DFT results

1. bare tetragonal SrTiO3(001), TiO2-ended, recoil ejection of Sr from the surface, kick along the outward normal to the Sr atom, which has 12 Sr-O bonds to the surface and lies 1.85 Å below the highest atom, 1.21 nm² cell at 0 K, one trajectory after a recoil of 21.69 eV: r2SCAN molecular dynamics restoring force F acting on the recoiling Sr atom at 61.48 fs 1.80 eV/Å, restoring force F acting on the recoiling Sr atom at 69.83 fs 3.55 eV/Å, restoring force F acting on the recoiling Sr atom at 80.58 fs 4.74 eV/Å, restoring force F acting on the recoiling Sr atom at 90.57 fs 5.14 eV/Å, restoring force F acting on the recoiling Sr atom at 104.59 fs 3.71 eV/Å, restoring force F acting on the recoiling Sr atom at 121.5 fs 2.67 eV/Å